DFT results

(2×1) phase of H-capped Si(001), reaction GeCl2(g) + H* → GeHCl2* (insertion in a surface bond) at a surface Si atom, A_cell = 2.36 nm² by r2SCAN+rVV10 (remark: its k-points omit Γ, so the gap may be too wide) => computed E_LUMO − E_HOMO of the thin slab before the step (surface states counted) 1.98 eV, computed thin-slab band gap including surface states at the transition state 1.55 eV, computed E_gap (thin slab, incl. surface states, products adsorbed) 1.97 eV
hydroxylated α-cristobalite SiO2(101) (single silanols, 4.9 OH/nm²), reaction O-SiH3* + NH2 → O-SiH2* + NH3 (hydrogen abstraction by a radical; following O-H* + SiH3(NiPr2) → O-SiH3* + HNiPr2; the grafted Si is bonded to one O of the surface), A_cell = 1.63 nm² by HSE06-D3(BJ)//r2SCAN+rVV10 => computed E_LUMO − E_HOMO of the thin slab before the step (surface states counted) 7.51 eV, energy of the slab's highest occupied state with respect to vacuum prior to reaction -8.85 eV, lowest unoccupied energy level of the starting slab with respect to vacuum -1.34 eV, computed thin-slab band gap including surface states at the transition state 3.41 eV, computed post-reaction bandgap of the thin slab with surface states included and any volatile product desorbed 3.08 eV, E_HOMO (slab, vs. vacuum, after reaction, any gas product removed) -6.00 eV
amorphous Si3N4 surface with 4.3 F/nm² and 4.3 NH/nm², etch step F2(g) → F (on a further H) + F (on a further N), with the surface's N-H parted, which frees HF (the first reaction of F2 near the Si-N back bond of (*N)SiF3; once the site has reacted with 2 HF), at a site with one Si that starts bonded to F at 1.57, F at 1.58, F at 1.58 and N at 1.67 Å, 1.16 nm² cell by r2SCAN+rVV10 (remark: one patch of a glass that a learned potential made; one site of one small amorphous model; the surface is metastable, as it has a lower form) => computed thin-slab energy gap before the reaction step, taking surface states into account 4.21 eV
dimerized Ge(100)-(2×1) with one terminal Ge-Br bond per dimer atom, etch step (*Ge)2GeBr2 + HF(g) → (*Ge)GeBr2F + *GeH (HF breaking the Ge-Ge back bond; once the site has reacted with 1 Br2), A_cell = 1.28 nm² by HSE06-D3(BJ)//r2SCAN+rVV10 (remark: includes the strain of a crowded layer; its k-points omit Γ, so the gap may be too wide; other bonds change too; the saddle covers only a later part of the step) => computed band gap of the thin slab at the transition state, including surface states 1.32 eV
Si0.5Ge0.5(100)-(2×1), with one H on each dimer atom, etch step (*Ge)2(*GeH)SiF + HF(g) → (*Ge)(*GeH)SiF2 + *GeH (HF breaking the Si-Ge back bond), at the Si that starts bonded to F at 1.61, Ge at 2.38, Ge at 2.39 and Ge at 2.45 Å, whose 2.39 Å bond breaks, 1.22 nm² cell by HSE06-D3(BJ)//r2SCAN+rVV10 (remark: its k-points omit Γ, so the gap may be too wide; one random arrangement of the alloy) => computed thin-slab energy gap before the reaction step, taking surface states into account 2.03 eV, energy of the highest occupied state of the initial slab, referenced to vacuum -5.44 eV, pre-reaction lowest unoccupied energy level of the slab with respect to vacuum -3.41 eV, computed band gap of the thin slab at the transition state, including surface states 1.97 eV, computed electronic gap of the thin slab model with surface-bound products, counting surface states 2.15 eV
bare α-Al2O3(1-102), etch step HBr(g) → Br (on 1 Al) + H (on 1 O) (HBr splitting its H-Br bond, starting over Al and O), 1.22 nm² cell by HSE06-D3(BJ)//r2SCAN+rVV10 => computed thin-slab energy gap before the reaction step, taking surface states into account 5.74 eV, energy of the highest occupied state of the initial slab, referenced to vacuum -7.38 eV, pre-reaction lowest unoccupied energy level of the slab with respect to vacuum -1.64 eV, computed electronic gap of the thin slab model with surface-bound products, counting surface states 5.43 eV
clean GaAs(110) surface, etch step HF(g) → F (on 1 Ga) + H (on 1 As) (HF splitting its H-F bond, starting over Ga and As), A_cell = 1.35 nm² by HSE06-D3(BJ)//r2SCAN+rVV10 (remark: its k-points omit Γ, so the gap may be too wide) => computed thin-slab energy gap before the reaction step, taking surface states into account 2.02 eV, energy of the highest occupied state of the initial slab, referenced to vacuum -5.70 eV, pre-reaction lowest unoccupied energy level of the slab with respect to vacuum -3.68 eV, computed band gap of the thin slab at the transition state, including surface states 2.03 eV, computed electronic gap of the thin slab model with surface-bound products, counting surface states 2.02 eV